First-principles data

Within HSE06 on r²SCAN geometries, a Zn atom (bonded to 4 O at 1.95 to 2.06 Å) in amorphous In-Ga-Zn-O (In:Ga:Zn = 5:1:6) (defect-free, quenched sample 3) (remark: such values missed their lab check; a learned potential made the glass) is found to have a C_Q(⁶⁷Zn) of -19.9 MHz.